Calculated properties

Crystal & Case & Method & Remark & Result \\
\hline
C solute occupying an interstitial site at a Σ75 (3 -4 0)/(2 -11 10) asymmetric boundary in bcc Mo, θ = 52.2° & site ranked 1 of 140 from the most stable by a learned potential, 0.67 solute atoms per nm² & r2SCAN + Landauer transport & this method missed its lab check on pure metals' clean boundaries & impurity-induced excess boundary resistance (resistance × area) 0.023 fΩ m²; RA 0.968 fΩ m²; mean electron reflectance with the (3 -4 0) grain as the incident side 53.6 %; mean electron reflectance with the (2 -11 10) grain as the incident side 52.9 %; area-normalised Landauer conductance, G/A 0.5503 ×10¹⁵ S/m² \\
Mn at the [1-10]-tilt Σ11 (113) symmetric grain boundary in fcc Cu & substituting for Cu, 3.14 solute atoms per nm² & r2SCAN + Landauer transport & this method missed its lab check on pure metals' clean boundaries; what a magnetic solute adds depends strongly on the functional; may not be converged & impurity-induced excess boundary resistance (resistance × area) 0.105 fΩ m²; RA 0.170 fΩ m²; R̄ 16.2 %; area-normalised Landauer conductance, G/A 0.9516 ×10¹⁵ S/m² \\